{"compound": "bond scission of adsorbed BHCl2 that gives BHCl* and Cl* on rhodium (111)", "method": "RPBE//rev-vdW-DF2", "remark": "not checked against measurements", "reaction energy (each species adsorbed separately) [eV]": -0.14}
{"compound": "CH3C(ads) → CH2C(ads) + H(ads) on Si-terminated NiSi2(111)", "method": "optB88-vdW//rev-vdW-DF2", "remark": "not checked against measurements", "reaction energy (each species adsorbed separately) [eV]": -0.01}